First-principles data

DFT (r2SCAN) gives 4H-Ge a Ge 4s electron count per atom (filled states) of 1.3, a centre of gravity of the occupied Ge 4s states with respect to the top of the valence band of -9.44 eV, a Ge 4p electron count per atom (filled states) of 2.7 and a centre of gravity of the occupied Ge 4p states with respect to the top of the valence band of -3.90 eV. DFT (r2SCAN) predicts that ZrFeCoP2 (space group I-4m2) has an unscreened free-carrier plasma energy ħω_p of 3.20 eV, a first (lowest) plasmon energy of 21.50 eV, a solar absorptance of an opaque sample of 46 %, a visible transmittance T_vis at a film thickness of 10 nm of 29 %, a width of the photon-energy range with hyperbolic dispersion of 0.00 eV and a mean imaginary part of the interband dielectric function from 800 to 2500 nm of 38. DFT (r2SCAN) gives FePd3Cu2 (space group P4/mmm) a ΔHf of -0.15 eV/atom. hybrid DFT (HSE06) predicts that Cu2Li14S9 (space group #147) has a calculated band gap of 0.79 eV.